At the HSE06 level, CaTl2PbBr6 in R3 shows a volume of 37.8 Å³/atom.

According to r2SCAN, trigonal niobium vanadium gallium carbide Nb3VGa2C2 in P3m1, #156 has a volume of 13.8 Å³/atom.

According to HSE06, monoclinic sodium lithium magnesium telluride NaLiMgTe2 in Cm, #8 has a volume of 28.2 Å³/atom.

According to PBEsol, orthorhombic ordered La4SbSe0.5S2.5 in Fmmm, #69 has a volume of 27.2 Å³/atom.